DFT results

formula  method  height of S above the clean surface's top atoms [Å]  displacement of S from the lattice site [Å]  distance from S to the nearest Al [Å]  distance from S to the nearest Ti [Å]  Bader charge of S [e]  largest displacement of a host atom [Å]
substitutional S at a top-layer Al site of the Al-terminated Al3Ti(110) surface  rev-vdW-DF2  -0.26  0.26  2.44  2.65  -1.45  0.11